Calculated properties

We ran PBEsol on CrMn2Ni3P3 (Amm2, No. 38) (biaxially strained by -1% in the (010) plane) and found that its first-shell Mn bond distance (max.) is 2.657 Å and its lattice strain perpendicular to the (010) planes is 1.443 %.
When MnFeCoNi5 (Pmm2) (-0.5% biaxial strain in the (001) plane) is calculated with PBEsol, the first-shell Mn bond distance (max.) is 2.500 Å and the lattice strain perpendicular to the (001) planes is 0.591 %.
When MnFe2Ni9 (Cmmm) (+0.8% biaxial strain in the (001) plane) is calculated with PBEsol, the first-shell Mn bond distance (max.) is 2.514 Å and the lattice strain perpendicular to the (001) planes is -0.913 %.
When LiMnRhO4 (Imma, No. 74) is calculated with PBEsol, the first-shell Mn bond distance (max.) is 1.922 Å.